1. bare monoclinic ZrO2(-111), surface Zr atom (bonded to 6 O, and to N of the adsorbate; 0.8 Å below the adsorbate-free surface's top heavy atom) beside reacted Ta(NtBu)(NEt2)3 (split into C12H29N3Ta (on O and Zr) and C4H10N (on Zr)), coverage 0.56 per nm²: HSE06 ΔSCF on r2SCAN+rVV10 geometries (remark: its lab check passed, but had no case like this; other products may be lower; less sure for a transition metal in a compound) core-level Zr 3d5/2 binding-energy shift (relative to the substrate's own line) 0.18 eV